{"compound": "Si(100)-p(2×2) (clean, buckled dimers)", "system": "surface Si atom (bonded to 3 Si, and to B of the adsorbate; 0.1 Å below the adsorbate-free surface's top heavy atom) beside intact adsorbed BMe3, areal coverage of 0.85 per square nanometer", "method": "HSE06 ΔSCF on r2SCAN+rVV10 geometries", "remark": "its lab check passed, but had no case like this; at best metastable, as a reacted form is lower", "Si 2p3/2 XPS binding energy referred to the vacuum level of the surface before adsorption and calibrated to a single measured peak [eV]": 103.86, "ΔE_B(Si 2p3/2) relative to the substrate line [eV]": -0.43}